Calculations on V dissolved in niobium disilicide [No. 180] (rich limits from the elemental reference phases or the onset of spontaneous vacancy formation, neglecting secondary compound phases) with RPBE on r²SCAN geometries (remark: not checked against measurements) yield a Q_int (equilibrium, Nb-rich, from the most stable site) of 3.84 eV and a Q_int (equilibrium, Si-rich, from the most stable site) of 5.42 eV.
With LC-ωPBE-D3(BJ)/SMD//B3LYP-D4, we obtain for Ge–O bond cleavage in Ge(OH)-OGeOH (a cluster model of GeO) by HF in aqueous solution (plus 3 explicit H2O, etchant conc. 1 M, proceeding associatively) (remark: this method missed its lab check) a complexation free energy at 25 °C (reactant complex minus separated reactants) of 21.6 kJ/mol, a G(first intermediate, adduct) − G(separated reactants) at 25 °C of -32.5 kJ/mol, a free energy of the second transition state (2 hydrogen transfers) with respect to the isolated reactants at 25 °C of -14.4 kJ/mol, a Gibbs free energy of the second intermediate (adduct) relative to the separated reactants at 25 °C of -23.8 kJ/mol, a Gibbs free energy of TS3 (H transfer) relative to the separated reactants at 25 °C of -22.9 kJ/mol and a G_rel of the 3rd intermediate (adduct, T = 25 °C, zero at isolated reactants) of -25.9 kJ/mol.